HSE06 gives orthorhombic TiNb<sub>2</sub>Ge<sub>6</sub> (C222, No. 21) a bulk modulus of 154 GPa.
HSE06 predicts that orthorhombic Hg<sub>3</sub>ZnS<sub>2</sub>Se<sub>2</sub> (Cmm2, No. 35) has a calculated maximum gap around the Fermi energy of 0.645 eV and a calculated occupied-unoccupied gap of 0.645 eV.
HISS predicts that the point defect Pb<sub>In</sub> in tetragonal Au<sub>6</sub>In (P4/mmm, No. 123) (1/4 substitution) has a N(E) within ~0.4 eV of E<sub>F</sub> of 0.267 states/eV per atom.
HSE06 gives a (11-20)-oriented surface of trigonal SrCuO<sub>6</sub>I (P312, No. 149) (slab thickness = 5.1 Å) a calculated E<sub>gap</sub> of 2.25 eV.
PBEsol gives Sc2CrF8 (C2/m) an enthalpy of formation of -3.42 eV atom⁻¹.
rVV10 predicts that a two-dimensional crystal of monoclinic HfSn<sub>3</sub>S<sub>5</sub>Se<sub>3</sub> (Pm, No. 6) (layer number N = 1) has an E<sub>vac</sub> − E<sub>VBM</sub> of 6.12 eV.
HSE06 gives the point defect Au<sub>Pt</sub> (next to 4 Ge, 3 Pd and 3 Pt) in trigonal PdPt<sub>2</sub>NiGe<sub>2</sub> (P3m1, No. 156) (1/12 substitution) a N(E) within ~0.4 eV of E<sub>F</sub> of 0.247 states/eV per atom.
HSEsol gives HfNiP (P63/mmc) a calculated E<sub>gap</sub> of 0.00 eV.
PET-OMat-S (machine-learned potential) gives tetragonal Co<sub>8</sub>Al (I4/mmm, No. 139) a C<sub>44</sub> of 122.8 GPa, a ν<sub>VRH</sub> of 0.282, a longitudinal wave velocity of the polycrystalline aggregate of 5.783 km s⁻¹, a transverse sound velocity v<sub>t</sub> of the polycrystalline aggregate of 3.188 km s⁻¹ and an elastic-constant Debye temperature T<sub>D</sub> of 474.3 K.
HSE06 gives a (001)-oriented surface of monoclinic ZrTa<sub>5</sub>Ru<sub>6</sub> (P2/m, No. 10) (slab thickness = 6.8 Å) a calculated E<sub>gap</sub> of 0.00 eV.
HSE06 gives a (110)-oriented surface of cubic HfRuCoAl (F-43m, No. 216) (slab thickness = 4.3 Å) (remark: doubtful) a N(E) within ~0.2 eV of E<sub>F</sub> of 0.496 states/eV per atom.
LDA predicts that the (001) surface of Zr6N2O (Pnnm) (19.5 Å film) has a N(E) within ~0.2 eV of E<sub>F</sub> of 0.704 states/eV per atom.
PBEsol gives a (101) film of VCu2 (about 10 Å thick ({331} on the underlying cubic axes), with Au for the outermost Cu) an average nearest-neighbour interatomic distance of 2.463 Å, a thickness between the outermost atoms of 9.364 Å and a distance from a substituent to the closest unsubstituted atom of the slab of 2.664 Å.
r²SCAN gives Cu5Pd3Sn3 (Cm) a N(E) within ~0.4 eV of E<sub>F</sub> of 0.297 states/eV per atom.
MACE-MPA-0 (machine-learned potential) predicts that FeNi6 (R-3) has a volume of 11.1 Å^3/atom.
rVV10 gives the point defect Br<sub>Se</sub> (6-fold site) in rhombohedral Sb<sub>10</sub>Se<sub>3</sub> (R-3m, No. 166) (1/12 substitution) a ΔE<sub>sub</sub> of -0.13 eV.
PET-MAD-S 1.6 (machine-learned potential) gives rhombohedral Hf<sub>5</sub>ZrS<sub>3</sub> (R3, No. 146) an enthalpy of formation of -1.19 eV atom⁻¹.
HSE06 gives tetragonal BaMg<sub>2</sub>AuAg (I4mm, No. 107) a calculated E<sub>gap</sub> of 0.00 eV.
HSE06 gives Sb substituting for Ge in Mn2Co3Ge (P-3m1) (1 in 6) (remark: doubtful: it includes the strain energy of another functional's geometry) a ΔE<sub>sub</sub> of -0.17 eV.
r²SCAN gives AgAsO3 (C2/m) (remark: doubtful) a hole effective mass m<sub>h</sub>* harmonically averaged over directions of 0.926 m₀.
HSE06 gives the neutral point defect V<sub>Pt</sub> in triclinic Mg<sub>5</sub>Pt<sub>4</sub>Zn<sub>4</sub> (P-1, No. 2) (supercell size: 26 atoms) a N(E) within ~0.4 eV of E<sub>F</sub> of 0.234 states/eV per atom.
HSE12s gives a (001)-oriented surface of orthorhombic Sc<sub>3</sub>BiTe<sub>2</sub> (Immm, No. 71) (slab thickness = 12.4 Å) a work function Φ of 3.17 eV.
r²SCAN+rVV10 predicts that the neutral point defect V<sub>O</sub> in trigonal MnS<sub>2</sub>O<sub>6</sub>F<sub>2</sub> (P-3, No. 147) (33-atom supercell, elemental reference states) has an energy of formation of 2.69 eV.
r²SCAN gives monoclinic LaPdAl<sub>11</sub> (C2/m, No. 12) a unit-cell edge length a of 5.220 Å, a unit cell dimension b of 12.78 Å and a lattice parameter c of 7.197 Å.
PBEsol gives the (11-20) surface of Na2ThP2 (P-3m1) (10.9 Å film) an E<sub>vac</sub> − E<sub>CBM</sub> of 2.75 eV.
r²SCAN predicts that a (110)-oriented surface of tetragonal Ti<sub>5</sub>Ru (P4/mmm, No. 123) (slab thickness = 4.3 Å) has a work function Φ of 4.12 eV.
HSE06 gives the neutral point defect V<sub>S</sub> (site 2 of 4) in monoclinic Zn<sub>2</sub>SSe (Pm, No. 6) (supercell size: 32 atoms) a calculated maximum gap around the Fermi energy of 1.997 eV and a calculated occupied-unoccupied gap of 1.997 eV.
SevenNet-0 (machine-learned potential) gives the point defect Ge<sub>Ga</sub> (site 2 of 3) in triclinic InGa<sub>6</sub>P<sub>7</sub> (P1, No. 1) (1/12 substitution) a ΔE<sub>sub</sub> of 0.73 eV.
r²SCAN predicts that a (11-20)-oriented surface of Y<sub>2</sub>C electride (slab thickness = 8.9 Å) has a N(E) within ~0.2 eV of E<sub>F</sub> of 0.959 states/eV per atom.
PBEsol predicts that a (001)-oriented surface of orthorhombic LaAuIn (Pnma, No. 62) (slab thickness = 12.3 Å) has a specific surface energy of 1.12 J m⁻².
r²SCAN+SOC predicts that the point defect N<sub>C</sub> in rhombohedral Sc<sub>8</sub>C<sub>3</sub>Se<sub>3</sub>O (R-3m, No. 166) (1/6 substitution) (remark: doubtful: it includes the strain energy of another functional's geometry) has a ΔE<sub>sub</sub> of -1.98 eV.
HSE06+D3(BJ) predicts that a sheet of Na2ZrCl6 (R-3) (4 layers) has an E<sub>vac</sub> − E<sub>CBM</sub> of 3.94 eV.